Formula, Space group, System, Theory, Remark, Result, lab value
Mo3InTe3, P63/m, "(0001) facet, 11.5 Å thick film", GGA-PBE, -, work function Φ 4.56 eV, -
RbLuO2, R-3m, "neutral H interstitial, 28-atom cell, from the pure elements", r2SCAN+D4, doubtful: it includes the strain energy of another functional's geometry, defect formation energy 2.62 eV, -
Co3Pd, Pmm2, "Ag substituting for Pd, 1 in 8", r²SCAN, -, "near-Fermi-level density of states (DOS, window half-width ≈ 0.4 eV) 0.721 states/eV per atom; spin polarisation in the vicinity of the Fermi level -66.16 %; total magnetization of the cell 46.27 μ_B; maximum site-projected spin moment 2.004 μ_B", -
InAl2P2As, P3m1, "(11-20) facet, 10.0 Å thick film", DFT-LDA, -, electron affinity χ 4.56 eV, -
face-centered cubic Zn, -, "substitutional Bi, 1 out of 27", GGA-PBEsol, -, "near-Fermi-level density of states (DOS, window half-width ≈ 0.4 eV) 0.272 states/eV per atom", -
Zn2GaAl3O8, R-3m, -, GGA-PBE, doubtful, directionally averaged hole effective mass (harmonic mean) 0.828 m_0, -
CsLiAu2S2, C2/m, -, PET-OMat-S (machine-learned potential), -, formation enthalpy -0.79 eV per atom, -
ordered Zn0.75Cd0.25O, P-43m, -, revPBE, -, electron band mass 0.07 m_0, -
La2O3, C2/m, "Ba substituting for La, under -4.5% of biaxial strain in the (11-20) plane, 25% Ba", GGA-PBE, doubtful, total magnetization of the cell 0.000 μ_B; maximum site-projected spin moment 0.000 μ_B, -
monoclinic AlNbO4, C2/m, "(001) facet, 6.2 Å thick film", GGA-PBE, -, electron affinity χ 3.16 eV, -
FeTi2S4, C2/m, "(110) facet, 9.5 Å thick film", DFT-LDA, doubtful, surface energy 1.31 J/m^2, -
Pb6S3SeTe2, P2/m, "(110) surface, 11.5 Å film", PET-OMat-S (machine-learned potential), -, surface energy 0.29 J/m^2, -
Bi2RuFeO6, R3, -, GGA-PBEsol, -, volume 12.1 Å³/atom, -
chalcopyrite LiInTe2, I-42d, -, HSE, -, theoretical largest energy gap near the Fermi level 2.216 eV; theoretical energy of the lowest unoccupied state relative to the highest occupied state 2.216 eV, band gap 1.46 eV (chalcopyrite)
tetragonal AgInS2, -, "neutral missing Ag atom, periodic cell with 32 atoms", GGA-PBEsol, -, theoretical largest energy gap near the Fermi level 0.528 eV; theoretical energy of the lowest unoccupied state relative to the highest occupied state 0.000 eV, "undoped AgInS2 (chalcopyrite, I-42d): band gap 1.9 eV (direct, at unspecified low temperature, electroreflectance)"
ordered W0.75Mo0.25Te2, Pmm2, "neutral missing W atom (site 1 of 3), 24-atom supercell, referenced to the pure elements", vdW-DF-C09, doubtful: it includes the strain energy of another functional's geometry, defect formation energy 2.39 eV, -